{"formula": "N on O's site in amorphous InGaZnO4", "case": "at an O site originally bonded to Zn at 1.91 Å, In at 2.16 Å, In at 2.16 Å, In at 2.29 Å", "xc": "HISS", "remark": "a learned potential made the glass; not checked against measurements, and a related check on crystals missed; one site in one model", "(1+/1-) thermodynamic transition level below the conduction band edge [eV]": 1.55, "(1+/1-) thermodynamic transition level above the valence band edge [eV]": 1.88}